First-principles data

With ωB97X-D3(BJ), we obtain for the gas-phase abstraction Ru(dmbd)(CO)3 + F → Ru(CH3C(CH2)C(CH2)CH2)(CO)3 + HF (dmbd: 2,3-dimethylbutadiene) a reaction entropy at 298 K and 1 bar of 22.0 J/(mol K) and a zero-point contribution to the reaction enthalpy of -11.9 kJ/mol.
With ωB97X-D3(BJ), we obtain for the vapor-phase ligand metathesis of NiCl2 with In(CH3)3 giving Ni(CH3)Cl and In(CH3)2Cl a reaction entropy at 298 K and 1 bar of 15.2 J/(mol K) and a zero-point contribution to the reaction enthalpy of 0.4 kJ/mol.
Calculations on the gas-phase protolysis MoCp2Cl2 + CH3OH → Mo(CH3O)CpCl2 + CpH with ωB97X-D3(BJ) yield a reaction entropy at 298 K and 1 bar of 44.7 J/(mol K) and a zero-point contribution to the reaction enthalpy of -9.2 kJ/mol.
Calculations on the vapor-phase ligand metathesis of TiH3F with BH3 giving TiH4 and BH2F with ωB97X-D3(BJ) yield a reaction entropy at 298 K and 1 bar of 0.8 J/(mol K) and a zero-point contribution to the reaction enthalpy of -3.1 kJ/mol.
Calculations on the gas-phase oxidative addition Ir(C2H4)(acac) + CH3CH2I → Ir(C2H4)(C2H5)(acac)I (acac: acetylacetonate) with ωB97X-D3(BJ) yield a reaction entropy at 298 K and 1 bar of -192.5 J/(mol K) and a zero-point contribution to the reaction enthalpy of 7.8 kJ/mol.
With PBE0-D3(BJ), we obtain for the gas-phase reaction HfF(OMe)3 → Hf(OMe)3 + F (remark: not checked against measurements) a reaction entropy at 298 K and 1 bar of 152 J/(mol K).
With ωB97X-D3(BJ), we obtain for the bimolecular gas-phase abstraction step CH3 + SiCl(CH3)3 → CH3Cl + Si(CH3)3 a reaction entropy at 298 K and 1 bar of 13.6 J/(mol K) and a zero-point contribution to the reaction enthalpy of 14.4 kJ/mol.
Calculations on the gas-phase reaction Ru(C2H5)Cp(CO)2 + Si(OH)3(Si(OH)3) → Ru(Si(OH)3)Cp(CO)2 + Si(OH)3(CH2CH3) (second reactant: a molecular model of an oxygen vacancy, which is an Si-Si bond; surface modeled: silica) with ωB97X-D3(BJ) yield a reaction entropy at 298 K and 1 bar of 8.6 J/(mol K) and a zero-point contribution to the reaction enthalpy of -0.8 kJ/mol.
Calculations on the gas-phase protolysis TaCl5 + CH3CH2OH → Ta(CH3CH2O)Cl4 + HCl with ωB97X-D3(BJ) yield a reaction entropy at 298 K and 1 bar of -6.6 J/(mol K) and a zero-point contribution to the reaction enthalpy of -10.1 kJ/mol.
With ωB97X-D3(BJ), we obtain for the gas-phase reaction AlH(CH3)2 + CH3C(O)OH → AlH(CH3C(O)O)(CH3) + CH4 a reaction entropy at 298 K and 1 bar of -49.6 J/(mol K) and a zero-point contribution to the reaction enthalpy of 2.3 kJ/mol.
With ωB97X-D3(BJ), we obtain for the vapor-phase oxidative addition (OA) step RhCl3 + SiHCl3 → RhH(SiCl3)Cl3 (remark: a ground state's spin is unsure; a species has a lower, rearranged form; the bond is only partly broken in the product) a reaction entropy at 298 K and 1 bar of -170.8 J/(mol K) and a zero-point contribution to the reaction enthalpy of 1.1 kJ/mol.
Calculations on the gas-phase abstraction MoCl4 + SiCl3 → MoCl3 + SiCl4 with ωB97X-D3(BJ) yield a reaction entropy at 298 K and 1 bar of -15.6 J/(mol K) and a zero-point contribution to the reaction enthalpy of 2.1 kJ/mol.
With ωB97X-D3(BJ), we obtain for the vapor-phase ligand metathesis of TaHCl4 with SiH4 giving TaH2Cl3 and SiH3Cl a reaction entropy at 298 K and 1 bar of 17.0 J/(mol K) and a zero-point contribution to the reaction enthalpy of 2.8 kJ/mol.
With ωB97X-D3(BJ), we obtain for the gas-phase ligand exchange Ti(CH3)Cl3 + AlH(CH3)2 → TiH(CH3)Cl2 + Al(CH3)2Cl a reaction entropy at 298 K and 1 bar of 17.5 J/(mol K) and a zero-point contribution to the reaction enthalpy of -1.4 kJ/mol.
Calculations on the gas-phase addition Mo((CH3)3CN)2Cl2 + NH3 → Mo((CH3)3CNH)((CH3)3CN)(NH2)Cl2 with ωB97X-D3(BJ) yield a reaction entropy at 298 K and 1 bar of -165.7 J/(mol K) and a zero-point contribution to the reaction enthalpy of 13.1 kJ/mol.
With PBE0-D3(BJ), we obtain for the gas-phase reaction CuCp(NH3) → CuCp + NH3 (remark: this method missed its lab check) a reaction entropy at 298 K and 1 bar of 120 J/(mol K).
Calculations on the gas-phase ligand exchange NbH3Cp2 + AlH3 → NbH4Cp + AlH2Cp with ωB97X-D3(BJ) yield a reaction entropy at 298 K and 1 bar of 73.9 J/(mol K) and a zero-point contribution to the reaction enthalpy of -8.2 kJ/mol.
With ωB97X-D3(BJ), we obtain for the gas-phase proton-transfer ligand exchange between CoCl2 and (CH3)3CNH2 forming Co((CH3)3CNH)Cl + HCl a reaction entropy at 298 K and 1 bar of -5.0 J/(mol K) and a zero-point contribution to the reaction enthalpy of -14.3 kJ/mol.
Calculations on the gas-phase protolysis NbF5 + CH3CH2OH → Nb(CH3CH2O)F4 + HF with ωB97X-D3(BJ) yield a reaction entropy at 298 K and 1 bar of -8.1 J/(mol K) and a zero-point contribution to the reaction enthalpy of -6.4 kJ/mol.
Calculations on the gas-phase abstraction Ru(Me-amd)2(CO)2 + H → Ru(CH3NC(CH2)NCH3)(Me-amd)(CO)2 + H2 (Me-amd: N,N'-dimethylacetamidinate) with ωB97X-D3(BJ) yield a reaction entropy at 298 K and 1 bar of 15.2 J/(mol K).
Calculations on the gas-phase reaction SiHI2NH2 + NH3 → SiI2(NH2)2 + H2 with ωB97X-D3(BJ) yield a reaction entropy at 298 K and 1 bar of -41.8 J/(mol K) and a zero-point contribution to the reaction enthalpy of -15.4 kJ/mol.
With ωB97X-D3(BJ), we obtain for the vapor-phase ligand metathesis of RuOF4 with SiH2I2 giving RuOF3I and SiH2FI a reaction entropy at 298 K and 1 bar of 17.7 J/(mol K) and a zero-point contribution to the reaction enthalpy of 0.3 kJ/mol.
With ωB97X-D3(BJ), we obtain for the gas-phase reaction WOCl4 + PH3 → WO(PH2)Cl3 + HCl a reaction entropy at 298 K and 1 bar of 1.4 J/(mol K) and a zero-point contribution to the reaction enthalpy of -0.3 kJ/mol.
Calculations on the gas-phase reaction YCl3 + CH3OH → Y(CH3O)Cl2 + HCl with ωB97X-D3(BJ) yield a reaction entropy at 298 K and 1 bar of -0.2 J/(mol K) and a zero-point contribution to the reaction enthalpy of -11.4 kJ/mol.